Simulation summary

Calculations on the (100) surface of FrAsSe3 (P21) (14.8 Å film) with DFT-r2SCAN yield a valence band maximum below the vacuum level of 4.04 eV.